- BaCaSTe (space group P2₁/m): r²SCAN mean distance from S to its 6 nearest neighbours 3.095 Å